Simulation summary

Q: What does RPBE//rev-vdW-DF2 give for the reaction Ru(hfac)2(CO)2* → Ru(hfac)2(CO)* + CO* on Ru(0001) precovered with 12.6 Si per nm² (1.59 nm² cell, hfac: hexafluoroacetylacetonate) (remark: an adsorbed state may be short-lived; the layer has a lower arrangement that the search missed; the surface itself rearranges; the search may have missed a lower arrangement of the layer; the reactant is unbound in this method, so this means little)?
A: The ETS − EIS, with the adsorbed reactant as initial state is 1.29 eV.

Task: estimate the rev-vdW-DF2 with HSE06 band edges result for Bi on Ti's site in cubic SrTiO3 (Pm-3m) (with the pure elements as reservoirs) (remark: not checked against measurements).
Answer: defect formation energy E^f for a mid-gap Fermi level 8.02 eV and lowest-formation-energy charge state at midgap 1 e

Q: What does ωB97M-V//ωB97X-D3(BJ) give for the gas-phase dissociation Si(OMe)3(acac)⁻ → Si(OMe)2(acac) + OCH3⁻ (acac: acetylacetonato) (remark: not checked against measurements)?
A: The energy change on dissociation at 0 K is 2.34 eV.

Task: estimate the HSE06 result for the (H(i)–Mg(Al)) defect complex in θ-Al2O3 (C2/m, monoclinic) (charge -1, spin 1/2, on the Al site with 6 O at a mean 1.93 Å, about C1 symmetry, nucleus: O with 3 Al at 1.79 to 1.95 Å and 1 Mg at 2.07 Å, 2.3 Å from the atom with the most spin) (remark: this charge is never the stable one).
Answer: a_iso(¹⁷O) -30.4 MHz, ¹⁷O dipolar hyperfine coupling T (A∥ = a_iso + 2T) -5.50 MHz, e²qQ/h for ¹⁷O 2.37 MHz, EFG asymmetry parameter η 0.34, net spin within the atom's Voronoi cell 0.032 electrons and PAW-sphere s spin population of the atom 0.004 electrons

Q: What does optB88-vdW//rev-vdW-DF2 give for the reaction Ni(acac)2* → Ni(CH3C(O)CHC(CH2)O)(acac)* + H* on Ni/Si-terminated NiSi(111) precovered with 3.9 I per nm² (1.54 nm² cell, acac: acetylacetonate) (remark: the same calculation in rev-vdW-DF2 missed its lab check on clean surfaces' barriers; it binds differently on the clean surface)?
A: The difference in gas-referenced transition-state energy between the covered and clean surfaces (covered − clean) is 1.35 eV.

Task: estimate the r2SCAN result for an O atom (bonded to 2 In and 1 Ga; 3.80 Å from the defect) at interstitial H (charge +1; as a hydroxyl; nearest metals Ga at 2.3 Å, Ga at 2.6 Å, In at 2.7 Å, Zn at 3.0 Å and Ga at 3.2 Å) in a-InGaZnO (In:Ga:Zn = 1:4:1) (remark: not checked against measurements; a learned potential made the glass; without the cell's charged background, about 0.2 eV higher per unit of positive charge; with the core hole its sign may differ).
Answer: ΔEB(O 1s, initial state) with respect to the pristine-film O average -0.10 eV and initial-state ΔBE(O 1s) vs. the same atom without the defect 0.20 eV

Q: What does r2SCAN give for Se on O's site in β-Ga2O3 (C2/m) (on the O site with 4 Ga neighbours at a mean 2.01 Å, net spin 0 μB at charge +4 and 1 μB at charge +3, in a metastable form at charge +3) (remark: it has rearranged away from the named sites; one charge is never the lowest (negative U); an unsure charge correction; from an extrapolated curve; such barriers missed their lab check, and real ones can be far lower)?
A: The classical electron capture barrier at charge +4 from the configuration coordinate diagram is 0.00 eV and the Marcus barrier for electron capture in charge state +4 is 0.00 eV.

Q: What does ωB97M-V/C-PCM//B3LYP-D4 give for the aqueous Hf(OH)3-OHf(OH)3 + HF reaction (Hf–O cleavage, HfO2 cluster model) (no extra explicit waters, [etchant] = 1 mol/L, route where the incoming group first coordinates the metal) (remark: this method missed its lab check; the change with temperature is unreliable; the metal has fewer neighbors than in many solids, so may react far more easily than its film; the metal may hold too few waters; ωB97M-V's barriers on metals are below measured ones; forms with a further bridge, which can be much lower, were left out)?
A: The log10 of the Eyring rate constant per bond (s⁻¹) at 80 °C and 1 M etchant is -1.0.

Task: estimate the r2SCAN result for an O atom (bonded to 1 In, 1 Ga and 2 Zn; 3.43 Å from the defect) at an O vacancy (charge 0; the missing O was bonded to 2 In and 1 Zn; nearest metals In at 1.7 Å, In at 2.2 Å, Zn at 2.4 Å, In at 3.0 Å and In at 3.1 Å) in amorphous In-Ga-Zn oxide (In:Ga:Zn = 2:1:3) (remark: such values missed their lab check; a learned potential made the glass).
Answer: C_Q(¹⁷O) 1.77 MHz and EFG asymmetry parameter η 0.40

Q: What does ωB97M-V/SMD//B3LYP-D4 give for the first transition state in the aqueous cleavage of the Si-N bond of Si(OH)3-N(CH3)SiH3 (a cluster model of SiCN) by OH⁻ (3 further explicit waters, etchant at 1 mol/L, associative path; at this point: Si-O forms)?
A: The WBI of the Si–N bond to the leaving group is 0.68, the central Si atomic charge (IAO) is 1.83 e, the IAO charge q(N) of the leaving atom is -1.03 e and the Wiberg bond index (WBI) for the incipient Si–O bond is 0.23.

Task: estimate the LAK + Landauer transport result for B at the Σ13 (431)[-111] symmetric tilt grain boundary in bcc W (interstitial, 0.98 solute atoms per nm²) (remark: the same calculation in r2SCAN missed its lab check on pure metals' clean boundaries; the functionals differ widely on the added resistance; may not be converged).
Answer: impurity-induced excess boundary resistance (resistance × area) -0.14 fΩ m², area-normalized resistance 1.75 fΩ m², average reflection probability R 55.7 % and Landauer–Büttiker conductance per unit area 0.3179 ×10¹⁵ S/m²

Q: What does TASK give for interstitial O near the interface of amorphous Al2O3 on amorphous SiO2 (0.9 Å into the amorphous Al2O3 from interface 2, bonded to 4 Al at charge +2, bonded to 4 Al at charge -2) (remark: one site in one model; one charge is only metastable; the glass itself may hold the carrier; the defect moves or rebonds away from this site; an unsure charge correction; the same calculation in HSE06 missed its lab check)?
A: The (+2/0) charge transition level above the VBM of amorphous Al2O3 is -0.80 eV.

Q: What does LAK on r²SCAN geometries give for a Zn atom (bonded to 3 O; to 4 O without the defect; 1.99 Å from the defect) at an O vacancy (charge 0; the missing O was bonded to 1 In, 1 Ga and 1 Zn; nearest metals Ga at 1.6 Å, In at 1.6 Å, Zn at 2.0 Å, In at 3.3 Å and Zn at 3.4 Å) in a-InGaZnO (In:Ga:Zn = 2:1:2) (remark: such values missed their lab check; a learned potential made the glass)?
A: The QCC C_Q for Zn-67 is 26.7 MHz.

Q: What does r²SCAN-D4/SMD//B3LYP-D4 give for the aqueous cleavage of the Si-C bond of SiF3-CH=CH2 (a cluster model of a low-k film, as made or after a plasma) by HF (1 M etchant, 3 more waters treated explicitly, associative channel) (remark: this method missed its lab check; in ωB97M-V/SMD it lies below a neighboring minimum, so is no barrier from that side)?
A: The first transition-state free energy with respect to infinitely separated reactants (silicon–fluorine bond formation and hydrogen transfer, 25 °C) is 28.6 kJ mol⁻¹.

Task: estimate the HSE06 result for Al on Si's site next to O on N's site in Si2N2O (Cmc21) (charge -1, spin 1/2, about C1 symmetry, nucleus: N with 3 Si at 1.72 to 1.74 Å, 1.74 Å from the atom with the most spin) (remark: this charge is never the stable one).
Answer: smallest-magnitude principal value of the ¹⁴N hyperfine tensor 21.9 MHz, principal component of A(¹⁴N) with the second-largest magnitude 22.1 MHz, ¹⁴N hyperfine A-tensor eigenvalue with the largest absolute value 31.8 MHz and core spin-polarisation contribution to the ¹⁴N Fermi contact term -2.64 MHz

Q: What does HSE06-D3(BJ)//r²SCAN+rVV10 with a ωB97M-V cluster correction give for the etch step (*Ge)2(*GeH)Ge• + CHF3(g) → (*Ge)2(*GeH)GeF + CHF2(g) (the dangling bond taking F from CHF3) on H-Ge(100) surface (2×1, 1 H on each dimer atom) (1.28 nm² supercell) (remark: not checked against measurements)?
A: The initial-state adsorption energy Ead (negative for binding) is -0.17 eV, the energy of reaction for infinitely separated reactants and products is 0.72 eV, the reaction energy before product desorption (relative to isolated reactants) is 0.53 eV and the desorption energy E_des of the volatile product is 0.19 eV.

Q: What does RPBE//rev-vdW-DF2 give for *HCO → *CO + *H on NiAl(100) (Al-terminated) (remark: not checked against measurements)?
A: The reaction energy E_rxn, non-interacting separate adsorbates is 0.67 eV.

Task: estimate the r²SCAN+rVV10//rev-vdW-DF2 result for gaseous Ag4(C10H17N2)4 in the saturated vapor over solid Ag4(C10H17N2)4 (C10H17N2 has SMILES CC1(C)CC2CC(C)(C)[N-]C2=N1) (molecular crystal, space group Fddd, 2 formula units per primitive cell, an ordered model of a disordered crystal) (remark: the same calculation in rev-vdW-DF2 missed its lab check on differences between like compounds; melting and decomposition are ignored).
Answer: molar fraction at a saturation vapour pressure of 1 Torr 1

Q: What does rev-vdW-DF2 give for a bilayer of boron phosphide on WSSe (Se-W-S from the bottom) sliding from AbA Bc to AbA Ca stacking (sites lettered from the bottom, anions in capitals, strained to a common lattice) (remark: not checked against measurements)?
A: The lattice constant is 3.221 Å.

Task: estimate the rev-vdW-DF2 result for Rh(111): Rh(CF3C(O)CC(CF3)O)(CO)2* -> Rh(CO)2* + CF3C(O)CC(CF3)O* (remark: this method missed its lab check; the saddle has no imaginary mode on a rigid slab; the barrier may be far too high, as the path may not begin at the reactant's lowest pose).
Answer: ETS − EIS, with the adsorbed reactant as initial state 0.34 eV

Q: What does r²SCAN on HSE06 geometries give for the (Ti(Hf)–La(Zr)) defect complex in ordered Hf0.5Zr0.5O2 (Pc, monoclinic) (polar orthorhombic phase, Hf and Zr in alternate (001) planes, charge 0, spin 1/2, about C1 symmetry, nucleus: Zr with 7 O at 2.03 to 2.29 Å, 2.17 Å from the atom with the most spin) (remark: a lower, rearranged state exists)?
A: The quadrupolar coupling constant of ⁹¹Zr is 34.6 MHz and the net spin within the atom's Voronoi cell is -0.014 electrons.

Q: What does r²SCAN + transition-state theory with a kT/h prefactor give for a regular Si-N bond near the interface of nitrided SiO2 on the polar faces of 4H-SiC (1.2 Å into the 4H-SiC from interface 2, the C face, (000-1), of 4H-SiC against nitrided SiO2, total charge 0, reaction: among the atoms of Si-N + H2O, a step that breaks O-H and forms N-H and Si-O) (remark: one path at one site in one model; a more direct path may be much lower; not checked against measurements)?
A: The log10(k_forward [s⁻¹]), ZPE included, at 125 °C is 9.1, the log10(k_forward [s⁻¹]), ZPE included, at 400 °C is 10.9, the log10 k_−1 (k_−1 in s⁻¹, reverse step, ZPE-corrected) at 125 °C is 10.8 and the log10 k_−1 (k_−1 in s⁻¹, reverse step, ZPE-corrected) at 400 °C is 11.9.

Q: What does r²SCAN+rVV10 give for the band of the Si-O stretch of OH bonded to Si (the higher in wavenumber of 2 such; one mode per cell) at the reacting site after the step O-SiH3* + H2O → O-SiH2(OH)* + H2 (earlier: SiH3(NiPr2) binds at O-H and loses NiPr2 as HNiPr2) on α-cristobalite SiO2(101) with 4.9 single silanols per nm² (1.6 nm² cell) (remark: such values missed their lab check in r2SCAN+rVV10; the product may have lower forms)?
A: The harmonic frequency is 959 1/cm and the harmonic frequency with H replaced by D is 957 1/cm.

Task: estimate the rev-vdW-DF2 result for SiCl4 adsorbed on the Si-terminated NbSi2(10-12) surface precovered with 13.7 Si atoms/nm² (1.53 nm² surface supercell) (remark: this method missed its lab check on clean surfaces; the layer has a lower arrangement that the search missed).
Answer: E_ads (negative if bound) -0.46 eV and ΔE_ads relative to the clean surface (positive = weaker adsorption) -0.06 eV